bare Au(100) following chlorine adsorption, 11.9 × 10¹⁴ cm⁻² Cl added (periodic surface cell, 1.34 nm² in area) was studied in r²SCAN+rVV10 (remark: a rebuilt layer, which a real surface needn't reach; from a provisional projection), where its bond-averaged Cl-Au ICOHP for added Cl atoms with Au coordination number 1 equals -2.92 eV and its mean ICOBI per Cl–Au bond, added Cl with 1 Au neighbours equals 0.49.